Within DFT-r2SCAN, the (001) surface of Sr5InGe2 in I4/mcm (ending in 2 Sr over SrGe2) is found to have an E<sub>vac</sub> − E<sub>F</sub> of 3.05 eV.